Computed values

r2SCAN+rVV10 predicts that C16H10ClN3O2Zn in P2_1/m has a mean atoms-in-molecules (AIM) basin volume for Zn of 11.5 Å^3, a mean atoms-in-molecules (AIM) basin volume for C of 9.5 Å^3, a mean atoms-in-molecules (AIM) basin volume for O of 15.7 Å^3, a mean atoms-in-molecules (AIM) basin volume for N of 13.9 Å^3, a mean atoms-in-molecules (AIM) basin volume for H of 5.7 Å^3 and a mean atoms-in-molecules (AIM) basin volume for Cl of 32.8 Å^3.
r2SCAN gives Ca3IrC4 in C2/m a mean atoms-in-molecules (AIM) basin volume for Ca of 13.3 Å^3, a mean atoms-in-molecules (AIM) basin volume for Ir of 25.2 Å^3 and a mean atoms-in-molecules (AIM) basin volume for C of 16.0 Å^3.
r2SCAN+rVV10 gives C26H30N4O9 in C2 a mean atoms-in-molecules (AIM) basin volume for C of 9.3 Å^3, a mean atoms-in-molecules (AIM) basin volume for H of 5.9 Å^3, a mean atoms-in-molecules (AIM) basin volume for O of 17.2 Å^3 and a mean atoms-in-molecules (AIM) basin volume for N of 9.2 Å^3.
r2SCAN gives Mg3Rh3Sn in R-3m a mean atoms-in-molecules (AIM) basin volume for Mg of 5.9 Å^3, a mean atoms-in-molecules (AIM) basin volume for Rh of 26.6 Å^3 and a mean atoms-in-molecules (AIM) basin volume for Sn of 21.5 Å^3.
r2SCAN+U+rVV10 predicts that HgMn3I8 in R-3m has a mean atoms-in-molecules (AIM) basin volume for Hg of 22.3 Å^3, a mean atoms-in-molecules (AIM) basin volume for Mn of 13.7 Å^3 and a mean atoms-in-molecules (AIM) basin volume for I of 44.0 Å^3.
r2SCAN+rVV10 gives CsDyS2 in P6_3/mmc a mean atoms-in-molecules (AIM) basin volume for Cs of 34.7 Å^3, a mean atoms-in-molecules (AIM) basin volume for Dy of 15.9 Å^3 and a mean atoms-in-molecules (AIM) basin volume for S of 31.6 Å^3.
r2SCAN gives Sr3Sn2 in P43212 a mean atoms-in-molecules (AIM) basin volume for Sr of 23.4 Å^3 and a mean atoms-in-molecules (AIM) basin volume for Sn of 53.2 Å^3.
r2SCAN+U gives Ba2NiTaO6 in Fm-3m a mean atoms-in-molecules (AIM) basin volume for Ba of 20.6 Å^3, a mean atoms-in-molecules (AIM) basin volume for Ni of 8.2 Å^3, a mean atoms-in-molecules (AIM) basin volume for Ta of 8.9 Å^3 and a mean atoms-in-molecules (AIM) basin volume for O of 12.1 Å^3.
r2SCAN+rVV10 predicts that Na2CaOsCl8 in P2/m has a mean atoms-in-molecules (AIM) basin volume for Na of 9.2 Å^3, a mean atoms-in-molecules (AIM) basin volume for Ca of 13.6 Å^3, a mean atoms-in-molecules (AIM) basin volume for Os of 13.8 Å^3 and a mean atoms-in-molecules (AIM) basin volume for Cl of 31.6 Å^3.
r2SCAN+rVV10 gives AuSn2Bi in Cmcm a mean atoms-in-molecules (AIM) basin volume for Au of 24.5 Å^3, a mean atoms-in-molecules (AIM) basin volume for Sn of 24.7 Å^3 and a mean atoms-in-molecules (AIM) basin volume for Bi of 36.1 Å^3.
r2SCAN predicts that CsTlSbF5 in Cmcm has a mean atoms-in-molecules (AIM) basin volume for Cs of 33.2 Å^3, a mean atoms-in-molecules (AIM) basin volume for Tl of 30.6 Å^3, a mean atoms-in-molecules (AIM) basin volume for Sb of 20.8 Å^3 and a mean atoms-in-molecules (AIM) basin volume for F of 15.8 Å^3.
r2SCAN+U gives FeAlF6 in P-31c a mean atoms-in-molecules (AIM) basin volume for Fe of 7.3 Å^3, a mean atoms-in-molecules (AIM) basin volume for Al of 3.0 Å^3 and a mean atoms-in-molecules (AIM) basin volume for F of 13.0 Å^3.
r2SCAN+rVV10 gives Cs2As2Te5 in P-1 a mean atoms-in-molecules (AIM) basin volume for Cs of 40.4 Å^3, a mean atoms-in-molecules (AIM) basin volume for As of 27.0 Å^3 and a mean atoms-in-molecules (AIM) basin volume for Te of 42.8 Å^3.
r2SCAN gives V5W4Mo in P4/mmm a mean atoms-in-molecules (AIM) basin volume for V of 10.3 Å^3, a mean atoms-in-molecules (AIM) basin volume for W of 18.7 Å^3 and a mean atoms-in-molecules (AIM) basin volume for Mo of 17.6 Å^3.
r2SCAN+rVV10 predicts that Ba2UTiTe7 in Pnma has a mean atoms-in-molecules (AIM) basin volume for Ba of 27.9 Å^3, a mean atoms-in-molecules (AIM) basin volume for U of 22.0 Å^3, a mean atoms-in-molecules (AIM) basin volume for Ti of 11.4 Å^3 and a mean atoms-in-molecules (AIM) basin volume for Te of 39.6 Å^3.
r2SCAN+rVV10 gives C8H8O3 in Cc a mean atoms-in-molecules (AIM) basin volume for C of 9.6 Å^3, a mean atoms-in-molecules (AIM) basin volume for H of 5.6 Å^3 and a mean atoms-in-molecules (AIM) basin volume for O of 16.3 Å^3.
r2SCAN predicts that MoFe4Ru in F-43m has a mean atoms-in-molecules (AIM) basin volume for Mo of 14.8 Å^3, a mean atoms-in-molecules (AIM) basin volume for Fe of 11.0 Å^3 and a mean atoms-in-molecules (AIM) basin volume for Ru of 16.8 Å^3.
r2SCAN+U gives SrNiF5 in P2_12_12_1 a mean atoms-in-molecules (AIM) basin volume for Sr of 16.5 Å^3, a mean atoms-in-molecules (AIM) basin volume for Ni of 7.0 Å^3 and a mean atoms-in-molecules (AIM) basin volume for F of 12.8 Å^3.
r2SCAN+rVV10 gives C6H22N4O16P4Zn4 in P-1 a mean atoms-in-molecules (AIM) basin volume for N of 11.4 Å^3, a mean atoms-in-molecules (AIM) basin volume for H of 3.9 Å^3, a mean atoms-in-molecules (AIM) basin volume for Zn of 10.5 Å^3, a mean atoms-in-molecules (AIM) basin volume for C of 7.7 Å^3, a mean atoms-in-molecules (AIM) basin volume for P of 2.8 Å^3 and a mean atoms-in-molecules (AIM) basin volume for O of 15.5 Å^3.
r2SCAN predicts that CaLa7 in Fm-3m has a mean atoms-in-molecules (AIM) basin volume for Ca of 18.5 Å^3 and a mean atoms-in-molecules (AIM) basin volume for La of 40.2 Å^3.
r2SCAN gives Sr6Mg7H26 in C2/m a mean atoms-in-molecules (AIM) basin volume for Sr of 18.7 Å^3, a mean atoms-in-molecules (AIM) basin volume for Mg of 5.7 Å^3 and a mean atoms-in-molecules (AIM) basin volume for H of 11.9 Å^3.
r2SCAN+rVV10 gives C6H6Br2 in P3_221 a mean atoms-in-molecules (AIM) basin volume for C of 11.2 Å^3, a mean atoms-in-molecules (AIM) basin volume for H of 6.6 Å^3 and a mean atoms-in-molecules (AIM) basin volume for Br of 35.3 Å^3.
r2SCAN gives SrIn2Ge in P2_1/m a mean atoms-in-molecules (AIM) basin volume for Sr of 21.9 Å^3, a mean atoms-in-molecules (AIM) basin volume for In of 31.0 Å^3 and a mean atoms-in-molecules (AIM) basin volume for Ge of 29.1 Å^3.
r2SCAN+rVV10 gives LuScO2I2 in C2/m a mean atoms-in-molecules (AIM) basin volume for Lu of 13.1 Å^3, a mean atoms-in-molecules (AIM) basin volume for Sc of 9.7 Å^3, a mean atoms-in-molecules (AIM) basin volume for O of 13.1 Å^3 and a mean atoms-in-molecules (AIM) basin volume for I of 45.6 Å^3.
r2SCAN predicts that La6ZnIn in I4/mmm has a mean atoms-in-molecules (AIM) basin volume for La of 34.2 Å^3, a mean atoms-in-molecules (AIM) basin volume for Zn of 30.5 Å^3 and a mean atoms-in-molecules (AIM) basin volume for In of 37.0 Å^3.
r2SCAN predicts that Ca3Mn2Cu2As4 in P-3m1 has a mean atoms-in-molecules (AIM) basin volume for Ca of 13.8 Å^3, a mean atoms-in-molecules (AIM) basin volume for Mn of 14.6 Å^3, a mean atoms-in-molecules (AIM) basin volume for Cu of 17.2 Å^3 and a mean atoms-in-molecules (AIM) basin volume for As of 30.3 Å^3.
r2SCAN predicts that PtAg4Au3 in C2/m has a mean atoms-in-molecules (AIM) basin volume for Pt of 18.3 Å^3, a mean atoms-in-molecules (AIM) basin volume for Ag of 15.8 Å^3 and a mean atoms-in-molecules (AIM) basin volume for Au of 18.2 Å^3.
r2SCAN gives BaSrAuGe2Si in Fmmm a mean atoms-in-molecules (AIM) basin volume for Ba of 26.6 Å^3, a mean atoms-in-molecules (AIM) basin volume for Sr of 20.7 Å^3, a mean atoms-in-molecules (AIM) basin volume for Au of 29.8 Å^3, a mean atoms-in-molecules (AIM) basin volume for Ge of 27.1 Å^3 and a mean atoms-in-molecules (AIM) basin volume for Si of 24.5 Å^3.
r2SCAN predicts that KCuNpS3 in Cmcm has a mean atoms-in-molecules (AIM) basin volume for K of 21.3 Å^3, a mean atoms-in-molecules (AIM) basin volume for Cu of 13.3 Å^3, a mean atoms-in-molecules (AIM) basin volume for Np of 18.8 Å^3 and a mean atoms-in-molecules (AIM) basin volume for S of 29.8 Å^3.
r2SCAN predicts that V2Zn3 in I4/mmm has a mean atoms-in-molecules (AIM) basin volume for V of 12.3 Å^3 and a mean atoms-in-molecules (AIM) basin volume for Zn of 14.9 Å^3.
r2SCAN predicts that Cu2Au3Al2 in Immm has a mean atoms-in-molecules (AIM) basin volume for Cu of 12.7 Å^3, a mean atoms-in-molecules (AIM) basin volume for Au of 21.2 Å^3 and a mean atoms-in-molecules (AIM) basin volume for Al of 7.8 Å^3.
r2SCAN predicts that Tl2MgF8 in C2/m has a mean atoms-in-molecules (AIM) basin volume for Tl of 14.0 Å^3, a mean atoms-in-molecules (AIM) basin volume for Mg of 4.5 Å^3 and a mean atoms-in-molecules (AIM) basin volume for F of 13.9 Å^3.